Co₇AuAs₁₆O₄₈ (space group C2/m) by DFT-HSE06 => mean atomic volume 10.1 Å³ per atom
K₈W₃S₇ (space group R3̄) by DFT-r2SCAN => heat of formation -0.89 eV/atom
K₂PbSnCl₆(112̄) slab (space group P2₁/c) by r2SCAN+rVV10 => γ_surf 0.21 J/m2
FeTaO4 (space group I41md), (100) surface by DFT-r2SCAN => ionization potential (IP) 7.20 eV
Ca9Ge2S8 (space group Cm) by DFT-r2SCAN => total magnetic moment per atom 0.00 μ_B/atom
Hf₃Zr₆Pb₂C₆ (space group P3̄1m), interstitial He (Heᵢ) by DFT-r2SCAN (remark: in a cell of 17 atoms) => single-atom helium binding energy in the host -0.74 eV, volume change on inserting one He atom 3.1 Å3
Cs₂Cd₃Te₄(001) slab (space group Ibam) by r2SCAN+rVV10 (remark: may be polar) => γ_surf 0.70 J/m2
BiCo₂SbS₂ (space group P2₁) by r2SCAN+rVV10 => total magnetic moment per atom 0.00 μ_B/atom
AlO(OH) (aluminum oxide hydroxide) (space group I4/m) by DFT-HSE06 => calculated E_gap 4.13 eV
Ba₆Mg₁₉In₄ (space group P1) by DFT-r2SCAN => total magnetic moment per atom 0.03 μ_B/atom
(NH4)3RbSn4Cl8F4 (space group P1), (001) surface by DFT-r2SCAN => γ_surf 0.18 J/m2
Pd₂CuAl (space group I4/mmm) by DFT-r2SCAN => G-modulus 65 GPa, modulus of elasticity in tension 174 GPa
Fe₂GaB₂(112) slab (space group I4₁/amd) by DFT-r2SCAN => vacuum work function 4.72 eV
TiRe2 (space group I4/mmm), (110) surface by DFT-r2SCAN => vacuum work function 4.64 eV
NaNi₂AlO₆ (space group Cmcm) by r2SCAN+U+rVV10 => crystal density 3.93 g/cm3
Na₃Sn₂GeP₃ (space group Cm) by DFT-HSE06 => calculated E_gap 0.92 eV